Computed values

* hcp Cu(0001) [P6₃/mmc, hexagonal], 19.1 Å thin film: PBE+D3(BJ) density of states within about 0.2 eV of the Fermi level 0.335 states/eV per atom
* Li4MgHg2Ge [R3m], Pb substituting for Hg (8-fold site), 1 in 8: PBEsol lattice constant a 4.589 Å, lattice constant c 22.91 Å, mean distance from the doped site to its 8 nearest neighbours 2.905 Å, change in volume per atom 1.567 %
* L11 AgPt(101̄0), 4.1 Å thin film: PBE computed band gap 0.00 eV
* CTaTi [Imma, orthorhombic]: PBEsol lattice constant a 6.165 Å, lattice constant b 6.197 Å, lattice constant c 8.283 Å
* PtSe₆SnTi [Cm, monoclinic], two-dimensional (2D) nanosheet, thickness of 3 layers: r2SCAN computed band gap 0.69 eV
* GaS [P6̄m2, hexagonal], two-dimensional (2D) nanosheet, number of layers: 1: PBE+D3(BJ) hole mass (harmonic mean over directions) 3.594 m_e
* Y2ScGaN4 [R3m]: PBEsol elastic constant C13 97.93 GPa, elastic constant C33 361.0 GPa, elastic constant C44 85.46 GPa
* InSeTeY(112̄0) [R3m, rhombohedral], 8.4 Å thin film: HSE06 computed band gap 1.31 eV
* HfN₆W₃Zr₂ [P3, trigonal]: PET-MAD-S 1.6 (machine-learned potential) volume 11.7 Å³ per atom
* ZrTi2N3 [C2/m]: r2SCAN lattice constant a 13.51 Å, lattice constant b 3.090 Å, lattice constant c 6.180 Å, density 6.061 g/cm³, mean distance to the nearest neighbour 2.132 Å, β of the conventional cell 103.4 °
* Ca₂ClSb(112̄0) [P3m1, trigonal], 9.2 Å thin film: PBE ionization energy 4.02 eV
* Si3CGe2 [Cm], neutral C vacancy, 30-atom cell: GFN1-xTB (tight binding) density of states within about 0.4 eV of the Fermi level 0.173 states/eV per atom
* S₂Sb₂SnTe₂(101̄1) [R3̄m, rhombohedral], 3.5 Å thin film: PBEsol density of states within about 0.2 eV of the Fermi level 0.395 states/eV per atom
* N₂TiZr [R3̄m, rhombohedral], neutral antisite Zr on the Ti sublattice (Zr_{Ti}), 28-atom simulation cell, with respect to the elemental phases: PBEsol formation energy 0.12 eV
* CoNi₂Si₆(101̄0) [P3̄m1, trigonal], 9.9 Å thin film: revPBE work function 4.54 eV
* MoSeTe₃W [P2₁/m, monoclinic]: rev-vdW-DF2 hole mass (harmonic mean over directions) 1.723 m_e
* AlAsIn₂N₂ [Pm, monoclinic], Se atom occupying a N lattice site (Se_{N}) (site 1 of 4), 25% Se-doped: PBE+D3(BJ) density of states within about 0.4 eV of the Fermi level 0.192 states/eV per atom
* O1-NiO2 [P-3m1], sheet, 2 layers: PBE+D2 ionization energy 7.85 eV
* O₄SiSn [Cmmm, orthorhombic]: HSE06@PBE computed band gap 3.70 eV
* wurtzite AlN [P63mc], (10-10) surface, 13.5 Å film: SCAN electron affinity 2.70 eV; vs measured: AlN (wurtzite, P63mc): electron affinity = 1.9 eV (298 K)
* spinel MnO₄Rh₂, neutral antisite Rh on the Mn sublattice (Rh_{Mn}), simulation box of 28 atoms: r2SCAN net spin moment of the cell 2 μB, largest spin moment on one atom 4.369 μB
* LaSbTe(100) [P4/nmm, tetragonal], 11.1 Å thin film: LDA work function 4.57 eV
* rhombohedral Al4C3 [R-3m], (11-20) surface, 6.7 Å film: LDA (remark: doubtful: it includes the strain energy of another functional's geometry) surface energy 2.15 J/m²
* InAlN2 [P3m1], (11-20) surface, 6.6 Å film: PBE+D3 electron affinity 4.24 eV